{"formula": "monoclinic HfPtSSe3", "sg": "Cm, no. 8", "xc": "PBE+D3(BJ)", "hole mass (harmonic mean over directions) [m_e]": 0.528, "shear modulus (Hill average) [GPa]": 21.61, "Young's modulus (Hill average) [GPa]": 55.65, "Poisson's ratio (Hill average)": 0.287}
{"formula": "TaNb2N3", "sg": "P-6m2", "case": "neutral Ta vacancy, 24-atom cell", "xc": "LAK", "density of states within about 0.4 eV of the Fermi level [states/eV per atom]": 0.214}
{"formula": "hcp Y(10-11) slab", "sg": "P6_3/mmc, no. 194", "case": "8.2 Å film", "xc": "MEAM (force field)", "surface energy [J/m2]": 1.73}
{"formula": "orthorhombic ordered PtGe0.5Si0.5(100) slab", "sg": "Pmn2_1, no. 31", "case": "3.7 Å film", "xc": "WC", "remark": "doubtful: it includes the strain energy of another functional's geometry", "surface energy [J/m2]": 1.25}
{"formula": "hexagonal Al3As3MgMn6", "sg": "P-6m2, no. 187", "xc": "LAK", "magnetic moment [μB/atom]": 1.14}
{"formula": "orthorhombic HfO4Sn(010) slab", "sg": "Cmmm, no. 65", "case": "10.3 Å film", "xc": "PBEsol", "remark": "doubtful: it includes the strain energy of another functional's geometry", "surface energy [J/m2]": 1.35}
{"formula": "A15 Nb3Sb", "xc": "rSCAN", "density of states within about 0.4 eV of the Fermi level [states/eV per atom]": 0.691}
{"formula": "monoclinic Cl4Ti", "sg": "P2/c, no. 13", "xc": "PBE+D3(BJ)", "mean distance from Ti to its 6 nearest neighbours [Å]": 2.372}